PET-OMAD-S (machine-learned potential) gives Al2Cu3 (space group I4/mmm, #139) a volume of 12.5 Å³/atom. rVV10 gives Pt2TiS5Se (space group P3m1, #156) an elastic constant C44 of 18.69 GPa and a Poisson's ratio (Hill average) of 0.242.